Calculated properties

| Formula | Symmetry | Theory | Largest local moment [μ_B] | Saturation magnetic polarisation Js [T] | Spin polarization ratio at the Fermi energy (absolute value) [%] | Magnetic energy difference ΔE = E_other − EFM (lowest-energy other order) [meV per magnetic atom] |
|---|---|---|---|---|---|---|
| AcSi | Cmcm | DFT-r2SCAN | 0.14 | 0.00 | 0.00 | -35 |